Calculated properties

Task: estimate the r2SCAN+rVV10 result for a surface Si atom (bonded to 3 Si, and to Si of the adsorbate; 0.1 Å above the adsorbate-free surface's top heavy atom) beside the adsorbed product of the step Si-H* + SiH(NMe2)3 → Si-SiH(NMe2)2* + HNMe2 on H/Si(100)-(2×1) (1 ML, one H per dimer atom) (adsorption density 0.85 nm⁻²) (remark: the product may have lower forms).
Answer: d_min(Si–Si) 2.36 Å, maximum bond distance r_max(Si–Si) 2.42 Å and Si–Si_ads bond length 2.36 Å

Task: estimate the r2SCAN+rVV10 result for a surface Si atom (bonded to 2 Si and 4 Ti, and to Si of the adsorbate; level with the adsorbate-free surface's top heavy atom) beside intact adsorbed Si2H6 on bare C54-TiSi2(001) (coverage 0.64 per nm²) (remark: the thin slab distorts; the surface is metastable, as it has a lower form; partly dissociated, with a bond stretched by over 18%; at best metastable, as a reacted form is lower).
Answer: d_min(Si–Si) 2.52 Å, maximum bond distance r_max(Si–Si) 2.56 Å, minimum Si–Ti bond length 2.61 Å, length of the longest silicon–titanium bond 2.80 Å and Si–Si_ads bond length 2.36 Å